DFT results

Co3CrTa2 (R-3m, #166) by SevenNet-0 (machine-learned potential) → volume 12.9 Å³/atom
AgAuBa2O4 (C2/m, #12), strained +2.25% in shear between [100] and [001] by r2SCAN → lowest optical phonon at the zone centre (negative if imaginary) 41.37 cm⁻¹
BaRuIrGe2 (I-4m2) by HSE06 → bulk modulus 75 GPa
fluorite-type nickel disilicide, (001)-plane biaxial strain: -1% by HSE06 (remark: without LO-TO splitting) → highest zone-center phonon frequency 347 cm-1